compound, system, theory, remark, result
Au atom inserted into amorphous Cu50Ta50, "relaxed from the largest voids, mean over sites", PBEsol on r2SCAN geometries, the same calculation in r2SCAN missed its lab check; a learned potential made the glass; single hops understate the barrier to diffusion, activation energy of the lowest-barrier elementary jump 1.36 eV
"thermal ALD of MoSi2 on Si-terminated hexagonal MoSi2(10-11) from MoCl4, then SiCl4, then H2", "doses: 10 Pa for 2 s then 100 Pa for 10 s then 100 Pa for 10 s, with 5 s purges", a mean-field microkinetic model on r2SCAN+rVV10//rev-vdW-DF2 (worse than guessing on published processes), "this model missed its lab check; some by-products' volatility is assumed; saturation is unsure, as dense layers rebuild the surface; self-limited growth, off the film's composition", "net GPC (Mo, 300 °C) 1.0 atoms/nm²; net GPC (Si, 300 °C) 0.00 atoms/nm²; net GPC (Mo, 400 °C) 1.4 atoms/nm²; net GPC (Si, 400 °C) 0.00 atoms/nm²"
Pca2_1 HfO2 (111) slab in vacuum (8 cation layers), "polar axis c, with 1 × (F⁻ added on the positive face and O replaced by F on the negative face) per 45 Å² cell", r2SCAN+rVV10, not checked against measurements, cation layer 1 effective coordination number (layers numbered from the +P face) 5.8; cation layer 2 effective coordination number (layers numbered from the +P face) 6.8; cation layer 3 effective coordination number (layers numbered from the +P face) 6.8; cation layer 4 effective coordination number (layers numbered from the +P face) 6.8; cation layer 5 effective coordination number (layers numbered from the +P face) 6.8; cation layer 6 effective coordination number (layers numbered from the +P face) 6.8
amorphous indium zinc oxide with an atomic In:Zn ratio of 1:2, "O atom (bonded to 2 In and 2 Zn; 3.05 Å from the defect) at an O vacancy holding two H (charge +2; as one H on metal and a hydroxyl; the missing O was bonded to 2 In and 2 Zn; nearest metals Zn at 1.9 Å, In at 2.0 Å, In at 2.3 Å, Zn at 3.0 Å and Zn at 3.5 Å)", LAK on r2SCAN geometries, such values missed their lab check; a learned potential made the glass, ¹⁷O NMR quadrupolar coupling parameter C_Q 2.01 MHz